DFT results

r2SCAN+rVV10 gives an orthorhombic (Pca2_1) Hf0.5Zr0.5O2(001) ferroelectric capacitor with Mo(110) electrodes at zero bias (8 cation planes thick, ordered alloy, bcc Mo strained to fit the film, abrupt single-domain model, polarization counted from cubic fluorite, polarized from bottom to top, with one O moved from the film's outermost layer into the electrode at the bottom interface, one per 79 Å², neutral cell, planes counted from the interface that the polarization points away from) (remark: not checked against measurements; the moved atom left the layer that it was put in) a Fermi-level density of states of cation layer 1 of 0.095 per eV per cation, a Fermi-level density of states of cation layer 2 of 0.0062 per eV per cation, a Fermi-level density of states of cation layer 3 of 0.00038 per eV per cation, a Fermi-level density of states of cation layer 4 of 3e-05 per eV per cation, a Fermi-level density of states of cation layer 5 of 5e-05 per eV per cation and a Fermi-level density of states of cation layer 6 of 0.00066 per eV per cation.